Calculated properties

[r²SCAN] TiGeAs [I4mm]: D_calc = 6.756 g cm⁻³, average distance from each atom to its closest neighbor = 2.684 Å, cell length a = 3.360 Å, unit-cell parameter c = 8.508 Å, avg. NN distance at the Ti site (10 neighbors) = 2.766 Å
[GGA-PBEsol] TaAl [Cmcm]: D_calc = 10.55 g cm⁻³, average distance from each atom to its closest neighbor = 2.654 Å, cell length a = 2.894 Å, lattice parameter b = 10.44 Å, unit-cell parameter c = 4.330 Å, avg. NN distance at the Al site (2 neighbors) = 2.602 Å